Simulation summary

Formula & Symmetry & Method & Adsorption energy of intact CO (r²SCAN) [eV] \\
\hline
V$_2$AsSe(101) surface & P2$_1$/m, no. 11 & r2SCAN & -1.98 \\